First-principles data

Crystal; Symmetry; System; Theory; Result
As2Te2S; P-1; at 300 K; r2SCAN+rVV10; "lattice thermal conductivity 0.97 W/mK; κ_lat without phonon-isotope scattering 0.97 W/mK; polycrystalline lattice thermal conductivity (100 nm grain size) 0.75 W/mK; thermal diffusivity α (lattice only) 0.73 mm²/s; constant-volume heat capacity 1.33 MJ/(m³ K); heat-capacity-weighted relative anharmonic linewidth (% of phonon frequency) 2.0"
MgZn₂Se₃; Cc, no. 9; -; r2SCAN; "maximum thickness-shear electromechanical coupling coefficient k² 0.3 %; largest thin-film piezoelectric coefficient e31,f 0.10 C/m²; maximum piezoelectric energy-harvesting figure of merit (FOM) 0.1 GPa"
InAsO₄; Pnma, no. 62; T/K = 600; r2SCAN; "lattice contribution to the thermal conductivity along a within one grain of size 100 nm 2.1 W/mK; lattice thermal conductivity κL of an individual 100 nm crystallite along the b axis 2.2 W/mK; lattice thermal conductivity along the c axis within a single 100 nm grain 1.8 W/mK"
SrGa₂Te₄; I422, no. 97; -; r2SCAN+rVV10; "Kurtz–Perry effective second-harmonic generation coefficient dKP 0.00 pm/V; maximum second-order NLO coefficient d for co-polarized fundamental and SH waves 0.00 pm/V"